Simulation summary

According to PBE+SOC, a free-standing 2D crystal of SnMgO2 (remark: doubtful) has an electron affinity of 0.86 eV.
According to DFT (LDA), a free-standing 2D crystal of PbSnO2 (remark: doubtful) has an electron affinity of 3.11 eV.
According to SCAN, a free-standing 2D crystal of SnSSe has an electron affinity of 5.32 eV.
According to DFT-PBEsol, a free-standing 2D crystal of BN has an electron affinity of 1.24 eV.
According to DFT-PBEsol, a free-standing 2D crystal of BiSbSeTe2 (remark: doubtful) has an electron affinity of 4.29 eV.
According to DFT-PBEsol, a free-standing 2D crystal of GaS has an electron affinity of 3.80 eV.
According to MS2, a free-standing 2D crystal of Sb2SeTe2 (remark: doubtful) has an electron affinity of 4.11 eV.
According to HSE03, a free-standing 2D crystal of CdPbO2 (ε_biax = -2% in plane) (remark: doubtful) has an electron affinity of 2.46 eV.
According to DFT-PBEsol, a sheet of CrCl3 has an electron affinity of 4.70 eV.
According to DFT-PBE, a free-standing 2D crystal of Bi3AsSe6 (remark: doubtful) has an electron affinity of 5.14 eV.
At the rSCAN level, a free-standing 2D crystal of GaTe (ε_biax = +2% in plane) shows an electron affinity of 3.84 eV.
At the r2SCAN+D3(BJ) level, a free-standing 2D crystal of Bi2Sb2STe5 (remark: doubtful) shows an electron affinity of 4.62 eV.
According to HSE06@PBE, a free-standing 2D crystal of GeSb2Se2Te2 (ε = +1.5% along the shortest lattice translation, zero transverse strain) (remark: doubtful) has an electron affinity of 5.44 eV.
At the DFT-PBEsol level, a sheet of Sn2PtS2Se4 shows an electron affinity of 4.71 eV.
At the HSE06@PBE level, a sheet of BiSb3Te6 shows an electron affinity of 4.21 eV.
At the HSEsol level, a free-standing 2D crystal of Mo2SSe3 (remark: doubtful) shows an electron affinity of 3.63 eV.
According to optB88-vdW, a sheet of Pb2SSe (remark: doubtful) has an electron affinity of 3.20 eV.
According to HSE06@PBE, a free-standing 2D crystal of HfSSe (ε_biax = +2.4% in plane) has an electron affinity of 4.64 eV.
According to TPSS, a free-standing 2D crystal of SnPtS4 (ε_biax = +0.5% in plane) has an electron affinity of 4.85 eV.
At the DFT-PBE level, a free-standing 2D crystal of SbInSeTe2 (remark: doubtful) shows an electron affinity of 4.34 eV.
At the DFT-r2SCAN level, a free-standing 2D crystal of CdTeMoO6 shows an electron affinity of 4.74 eV.
At the DFT-r2SCAN level, a free-standing 2D crystal of CdH2O2 shows an electron affinity of 1.78 eV.
According to r2SCAN+D3(BJ), a free-standing 2D crystal of BP has an electron affinity of 4.15 eV.
According to PBE+D3(BJ), a free-standing 2D crystal of Sb4S3SeTe2 (in-plane uniaxial ε = +2.4%, ⊥ shortest lattice translation, other dimensions kept constant) (remark: doubtful) has an electron affinity of 4.59 eV.